DFT results

| Formula | Symmetry | System | Method | Remark | Result | expt. |
|---|---|---|---|---|---|---|
| Mg2Sc2Ag3Zn | P-4m2, no. 115 | - | PET-OMat-S (machine-learned potential) | - | G_VRH 27.93 GPa; E_Hill 74.06 GPa; elastic stiffness c11 119.7 GPa; elastic stiffness c12 30.62 GPa; elastic stiffness c13 61.58 GPa; elastic stiffness c33 90.52 GPa | - |
| RbTlIn2Cl4 | P2/m, no. 10 | - | OFR2 | - | formation enthalpy -1.2 eV/atom | - |
| ordered ZnSe0.75Te0.25 | P3m1, no. 156 | - | PBEsol | - | minimum optical phonon frequency ω_min at the Γ point (imaginary modes negative) 36.34 cm^-1; average lattice thermal conductivity at room temperature 10.33 W/m·K; lattice thermal conductivity κ_⊥ (normal to c) at room temperature 11.11 W/m·K; c-axis lattice thermal conductivity at room temperature 8.768 W/m·K; mean κ_lat of the monoisotopic crystal at room temperature 10.76 W/m·K | - |
| AgMgBi | C2/m, no. 12 | - | r²SCAN | - | minimum optical phonon frequency ω_min at the Γ point (imaginary modes negative) 29.83 cm^-1 | - |
| PtNi3O6 | R3, no. 146 | +3% biaxial (0001) strain at constant perpendicular cell length | PBEsol | without LO-TO splitting | top zone-centre optical mode 547 cm^-1 | - |
| Zr2CoSi2 | Immm | - | PBEsol | - | Debye characteristic temperature from elastic data 560.0 K | - |
| La2AsSe | P4/mmm, no. 123 | - | PBEsol | - | elastic stiffness c13 19.75 GPa; elastic stiffness c33 189.3 GPa; elastic stiffness c44 25.30 GPa; Poisson's ratio (Hill) 0.267; longitudinal sound speed in the polycrystalline material 4.520 km/s; transverse acoustic velocity v_T in polycrystalline form 2.548 km/s | - |
| V3Re | Cmmm, no. 65 | - | r²SCAN | - | DOS near E_F (about ±0.4 eV) 0.889 states/eV per atom | - |
| ScAgSe2 | P3m1, no. 156 | - | TASK | - | m_h* (harmonic average over directions) 0.418 m_e | - |
| TaIr | I4_1/amd, no. 141 | - | r²SCAN | - | DOS near E_F (about ±0.2 eV) 0.505 states/eV per atom; ⟨v_F⟩ 5.022 10⁵ m/s; intraband plasma frequency ω_p (isotropic average) 5.118 eV; ω_p (basal plane) 5.249 eV; intraband plasma energy for polarisation parallel to the c axis 4.844 eV; ρ_0λ averaged over transport directions 11.70 10⁻¹⁶ Ω m² | - |
| Ba2CaPbSe4 | P2/m, no. 10 | - | PET-OMat-S (machine-learned potential) | - | incompressibility 40 GPa | - |
| Mn2Nb5 | R-3m, no. 166 | - | PBEsol | - | DOS near E_F (about ±0.2 eV) 0.792 states/eV per atom; G_VRH 67.21 GPa; E_Hill 181.8 GPa; elastic stiffness c11 286.6 GPa; elastic stiffness c12 146.9 GPa; elastic stiffness c13 172.1 GPa | - |
| In4NAs2Sb | I-4, no. 82 | - | PBEsol | - | cell volume per atom 26 Å³ per atom | - |
| Gd2Ru3Pt | R-3m, no. 166 | - | HSE06 | - | calculated E_gap 0.0 eV | - |
| ordered In0.2Sc0.2Al0.6N | R3m, no. 160 | ε_[0001] = +2.4%, uniaxial | PBEsol | - | cell volume per atom 12 Å³ per atom | - |
| Ge3Si2C | P3m1, no. 156 | under biaxial strain of +1.6% in the (11-20) plane | r²SCAN | - | strain along the (11-20) plane normal -0.826 % | - |
| Ga2Te5 | I4/m, no. 87 | shear strain of +2.4% between the [001] and [110] directions | r²SCAN | - | total (electronic + ionic) dielectric constant 22 | - |
| ordered Mg0.5Zn0.5O | C2/m, no. 12 | at p = 10 GPa | revTPSS | - | calculated E_gap 2.5 eV | Mg0.5Zn0.5O (alloy): band gap = 4.5 eV (film, metastable solid solution) |
| Sc2FeRu | P4/mmm, no. 123 | - | MS0 | doubtful: the cell and its end members may not have kept one structure | alloy formation enthalpy from the Pm-3m parent compounds ScFe and ScRu -65.85 meV/atom | - |
| ZrRuNiSi2 | I-4m2, no. 119 | - | LAK | - | formation enthalpy -0.8 eV/atom | - |
| Heusler HfCo2Ga | - | ε_[111] = -1%, uniaxial | r²SCAN | without LO-TO splitting | top zone-centre optical mode 227 cm^-1 | - |
| MgTi2O5 | Cmcm | on the lattice of MgCr2O5 | HSE06 | - | calculated E_gap 4.4 eV | unstrained MgTi2O5 (Cmcm): band gap = 3.6 eV (298 K) |
| TiAs2O6F2 | P-3, no. 147 | - | rVV10 | - | cell volume per atom 14 Å³ per atom | - |
| Y4Au3Li | P4/mmm, no. 123 | under biaxial strain of -1.2% in the (001) plane | vdW-DF-C09 | - | cell volume per atom 22 Å³ per atom | - |
| D022 VNi3 | I4/mmm, no. 139 | ε_[001] = +0.8%, uniaxial | r²SCAN-L | - | DOS near E_F (about ±0.2 eV) 0.684 states/eV per atom; ⟨v_F⟩ 2.689 10⁵ m/s; total energy per atom referenced to zero strain 0.647 meV/atom; uniaxial stress (tension positive) 1.639 GPa | - |
| Y4PSb3 | Cmmm | - | r²SCAN | - | incompressibility 69 GPa | - |
| TiPt2S3Se3 | Cm, no. 8 | - | r²SCAN+D3(BJ) | - | cell volume per atom 21 Å³ per atom | - |
| LuSi2NbO8 | I-4m2, no. 119 | - | TM | - | cell volume per atom 11 Å³ per atom | - |
| VW2CN2 | C2, no. 5 | at p = 5 GPa | r²SCAN | - | unit-cell edge length a 6.218 Å; length of lattice vector b 4.905 Å; c 3.951 Å; density 13.22 g/cm^3; average nearest-neighbor distance ⟨d_NN⟩ 2.125 Å | - |
| AlClBr2 | P1, no. 1 | - | vdW-DF3-opt1 | - | cell volume per atom 25 Å³ per atom | - |
| Sr2ZnAl3 | Cm, no. 8 | - | PET-OMat-S (machine-learned potential) | - | incompressibility 39 GPa | - |
| LiAgZnBr4 | I-4 | - | SevenNet-l3i5 (machine-learned potential) | - | Debye characteristic temperature from elastic data 112.0 K | - |